Task: estimate the rVV10 result for Li₂RaPbSe₄ (I-42m, #121).
Answer: electron band mass 0.38 m_e

Task: estimate the PBEsol+SOC result for Rb₂MgCdAs₂ (P-4m2, #115) (remark: doubtful: the gap is so narrow that the bands may be inverted).
Answer: electron band mass 0.07 m_e

Q: What does r2SCAN give for Be8SeO7 (P3m1)?
A: The electron band mass is 0.59 m_e.

Task: estimate the LDA result for In₄AlAsP₄ (R3m, #160) (remark: doubtful: the gap is so narrow that the bands may be inverted).
Answer: electron band mass 0.04 m_e

Task: estimate the TASK result for RbPtO₆Cl (P312, #149).
Answer: electron band mass 2.68 m_e

Q: What does MN15-L give for CdScSbTe (R3m, #160)?
A: The electron band mass is 0.54 m_e.

Q: What does GLLB-SC give for PbZn3SSe3 (Cm)?
A: The electron band mass is 0.26 m_e.

Task: estimate the r2SCAN result for Au3NbSeTe3 (R3m) (remark: doubtful).
Answer: electron band mass 0.70 m_e

Q: What does r2SCAN give for CuScSiTe₄ (I-4, #82)?
A: The electron band mass is 1.01 m_e.

Task: estimate the r2SCAN-L result for InAl₄BiSb₄ (Cm, #8).
Answer: electron band mass 0.06 m_e

Task: estimate the HSE06 result for Cu₂HgSiSeS₃ (Cm, #8).
Answer: electron band mass 0.19 m_e

Task: estimate the LDA result for MgCdIn₄O₈ (F-43m, #216).
Answer: electron band mass 0.19 m_e

Task: estimate the r2SCAN result for BeAgAuGeS₄ (I-4, #82).
Answer: electron band mass 0.19 m_e

Q: What does r2SCAN give for LuAlNb₂O₈ (Cm, #8)?
A: The electron band mass is 1.25 m_e.

Task: estimate the rev-vdW-DF2 result for SnPtS₄ (P-3m1, #164).
Answer: electron band mass 0.42 m_e

Task: estimate the r2SCAN+D3(BJ) result for HgCd4STe4 (R3m).
Answer: electron band mass 0.06 m_e